First-principles data

| compound | symmetry | functional | result |
|---|---|---|---|
| hexagonal GdHSe | P-6m2 | r2SCAN | largest atomic moment 6.86 μB; magnetisation 0.00 T; lead of parallel spins over the best other order -4 meV per magnetic atom |
| CaCo3 | R-3m | r2SCAN | largest atomic moment 1.97 μB; magnetisation 0.92 T; size of the spin polarisation at Fermi level 56 %; lead of parallel spins over the best other order 103 meV per magnetic atom |
| orthorhombic Cr2AsP | Pmma | r2SCAN | largest atomic moment 2.66 μB; magnetisation 0.00 T; size of the spin polarisation at Fermi level 0.0 %; lead of parallel spins over the best other order -46 meV per magnetic atom |
| rhombohedral LiLa2MnO6 (lithium lanthanum manganese oxide) | R-3 | r2SCAN+U | largest atomic moment 2.54 μB; magnetisation 0.20 T; size of the spin polarisation at Fermi level 100 %; lead of parallel spins over the best other order 33 meV per magnetic atom |